Computed values

low-density a-InGaZnO₄ model with ρ = 5.24 g·cm⁻³, O atom (bonded to 2 In and 1 Zn; 3.77 Å from the defect) at interstitial H (charge -1; as H on metal; nearest metals In at 1.8 Å, In at 2.8 Å, Ga at 3.0 Å, Zn at 3.2 Å and In at 3.3 Å) | r²SCAN (remark: not checked against measurements; a learned potential made the glass; usually not the lowest form at this charge; includes a lasting rearrangement of the glass; without the cell's charged background, about 0.2 eV higher per unit of positive charge; with the core hole its sign may differ) | initial-state oxygen 1s core-electron binding energy minus its mean value in the film without defects -0.77 eV | ΔE_B(O 1s, initial state) with respect to the same site in the defect-free cell -0.13 eV
Si_Ni at the Σ3 (111)[11̄0] STGB in CsCl-type NiAl, one solute atom per 0.57 nm² | RPBE (remark: not checked against measurements) | solute binding energy at the most stable site relative to a substitutional site in bulk NiAl, negative if bound -1.17 eV
Ge(100)-(2×1):H with one H per dimer atom, reaction Ge-H* + SiMe3(NMe2) → Ge-NMe2* + SiHMe3 (SiMe3(NMe2) = (dimethylamino)trimethylsilane), 1.28 nm² cell, gas at 10 Pa | transition-state theory on r2SCAN+rVV10 (remark: this method missed its lab check on sticking probabilities; with estimated vibrations) | common logarithm of the net per-site reaction rate in s⁻¹ at 150 °C, competition from other reactions ignored -16.6 | common logarithm of the net per-site reaction rate in s⁻¹ at 250 °C, competition from other reactions ignored -13.8 | common logarithm of the net per-site reaction rate in s⁻¹ at 350 °C, competition from other reactions ignored -11.9 | common logarithm of the net per-site reaction rate in s⁻¹ at 450 °C, competition from other reactions ignored -10.4
dissociation of adsorbed CCHCO into adsorbed CCHC and O on Ir(211) | RPBE//rev-vdW-DF2 | barrier height from the adsorbed reactant to the transition state 1.94 eV